DFT results

[HSE06 hybrid DFT] monoclinic GeBr2Cl [C2/m]: calculated E_gap = 3.97 eV
[DFT (PBEsol)] hexagonal strontium nickelate [P6_3/mmc]: calculated E_gap = 1.03 eV